Calculated properties

fluorine substituting for oxygen in amorphous InGaZnO4, at an O site with original bond lengths of 1.84 and 1.88 Å (Ga–O) and 2.03 Å (Zn–O), EF at the CBM, relative to ½F2 and ½O2; HSE06 hybrid DFT (remark: a learned potential made the glass; not checked against measurements; one site in one model; in a larger cell the conduction band may take its electrons; includes a lasting rearrangement of the glass); formation energy at charge -1 1.72 eV
amorphous SiO2 with 4.1 OH per nm², reaction O-H* + RuO4 → O-RuO3(OH)* at a full inhibitor layer of butanoic acid (bound by nPrCOOH + OH* → C4H7O2* + H2O; 3.4 per nm²), less one molecule per cell,, 1.45 nm² cell; HSE06-D3(BJ)//r²SCAN+rVV10 (remark: not checked against measurements; one patch of a glass that a learned potential made; the slab has a lower form); apparent activation energy relative to the separated reactants 0.83 eV; activation energy from the adsorbed state 1.34 eV; ΔE‡ shift of the TS level by the inhibitor (inhibited − uninhibited, best site on each) 0.02 eV